Calculated properties

| Crystal | Space group | System | Method | Remark | Anisotropic component (A∥ − A$_{iso}$)/2 of the ⁹¹Zr hyperfine tensor [MHz] |
|---|---|---|---|---|---|
| monoclinic ZrO2 | P21/c | vacancy of Zr, charge -3, spin 1/2, about C1 symmetry, nucleus: Zr with 7 O at 2.06 to 2.28 Å, 4.08 Å from the atom with the most spin | PBEsol on HSE06 geometries | this charge is never the stable one; the isotropic part lacks core polarization | -4.22 |